{"compound": "orthorhombic KPt4P2", "space_group": "Cmmm", "method": "DFT-r2SCAN", "current spin polarisation (positive for majority spin) [%]": 0.0}
{"compound": "rhombohedral NaSn2As2", "space_group": "R-3m", "method": "DFT-r2SCAN", "current spin polarisation (positive for majority spin) [%]": 0.0, "ħω_p (minimum over directions) [eV]": 1.85, "ħω_p (largest principal component) [eV]": 2.98, "resistivity–mean free path product [10⁻¹⁶ Ω m²]": 35.4, "resistivity × electron MFP, best axis [10⁻¹⁶ Ω m²]": 29.4, "resistivity–mean free path product along the least favorable axis [10⁻¹⁶ Ω m²]": 60.6}